First-principles data

r²SCAN+rVV10 gives a short-circuited TiN(111)/Al0.67Sc0.33N(0001)/TiN(111) capacitor with a wurtzite film and Ti-terminated electrodes (8 cation planes thick, ordered alloy with zigzag chains of the rarer cation, rock-salt TiN strained to fit the film, abrupt single-domain model, with 1/3 H added for each outermost cation at its top interface, polarized away from the top interface, planes counted from the interface that the polarization points away from) (remark: not checked against measurements; the electrode is strained by up to 5.6%) an out-of-plane polar cation–anion displacement δz in cation plane 7 of 0.53 angstrom and an out-of-plane polar cation–anion displacement δz in cation plane 8 of 0.57 angstrom.